Simulation summary

crystal	symmetry	theory	remark	result
GeMnSe4	C2/m, No. 12	optPBE-vdW	-	density of states within about 0.2 eV of the Fermi level 0.389 states/eV per atom; spin polarisation near the Fermi level -4.03 %; largest spin moment on one atom 2.816 μB
hafnium tin platinum sulfide (HfSnPtS6)	P3m1, No. 156	SCAN+rVV10	-	hole mass (harmonic mean over directions) 1.415 m_e
BeCu2ZrS4	C2	r2SCAN	-	energy relative to the I-42m order -3.089 meV/atom
AuSnAs	C2	OFR2	doubtful: the gap is so narrow that the bands may be crossed or inverted	calculated smallest direct gap 0.572 eV